CuCo3 (P-6m2) by DFT-LDA => average Fermi velocity 2.733 10⁵ m/s, spin polarization ratio near the Fermi energy -60.57 %, maximum local spin moment 1.555 μ_B
LaBi (P4/mmm), at 3 GPa by DFT (PBEsol) (remark: doubtful) => average Fermi velocity 3.734 10⁵ m/s
Ga3Cd (Cmmm), -1% uniaxial strain parallel to [010] by r2SCAN meta-GGA (remark: doubtful) => average Fermi velocity 12.10 10⁵ m/s, E(ε) − E(0) 0.406 meV/atom
L10 AuCu (P4/mmm) by HSEsol (remark: doubtful) => average Fermi velocity 11.02 10⁵ m/s
WScB2 (Amm2) by DFT-LDA (remark: doubtful) => average Fermi velocity 4.648 10⁵ m/s
PbIn2 (Fm-3m) by DFT-LDA => average Fermi velocity 7.789 10⁵ m/s, elastic stiffness coefficient c11 39.73 GPa, elastic stiffness coefficient c12 41.44 GPa, elastic stiffness coefficient c44 -0.01 GPa
SnU (R-3m) by DFT (PBEsol) => average Fermi velocity 2.362 10⁵ m/s, spin polarization ratio near the Fermi energy 59.90 %, maximum local spin moment 1.798 μ_B, energy per atom referenced to the P4/mmm structure -19.91 meV/atom
YbPt (Pm-3m) by AM05 => average Fermi velocity 0.383 10⁵ m/s
In2AgAu (P3m1), at a pressure of 4 GPa by WC (remark: doubtful) => average Fermi velocity 9.513 10⁵ m/s
TiMo (Fd-3m) by HSE06 hybrid DFT (remark: doubtful) => average Fermi velocity 4.833 10⁵ m/s
RuCrNb2 (Fm-3m) by DFT (PBEsol) (remark: doubtful) => average Fermi velocity 3.468 10⁵ m/s
hexagonal close-packed ruthenium by r2SCAN meta-GGA (remark: doubtful) => average Fermi velocity 6.686 10⁵ m/s
indium(I) selenide (In2Se) (P-3m1) by optPBE-vdW (remark: doubtful) => average Fermi velocity 5.824 10⁵ m/s
CdSb2 (P-3m1) by HSE06 hybrid DFT (remark: doubtful) => average Fermi velocity 9.319 10⁵ m/s
WCo2Ni (P4/mmm), +1.2% uniaxial strain along [001] by r2SCAN+rVV10 => average Fermi velocity 2.475 10⁵ m/s
L12 Pt3Y by LAK (remark: doubtful) => average Fermi velocity 4.180 10⁵ m/s